Computed values

With Ziman's formula (on r2SCAN's electron-phonon coupling, with PBEsol's spin-orbit correction), we obtain for HfBeSi [P63/mmc, hexagonal] (spin-orbit: if heavy) a relative increase in electron-phonon resistivity with temperature at 300 K in r²SCAN (spin-orbit correction included, if any) of 0.426 % per K.

With a fit to the RPA's screening (on r2SCAN's bands), we obtain for kesterite-type copper zinc silicon selenide a screening wavenumber of 1.24 Å⁻¹.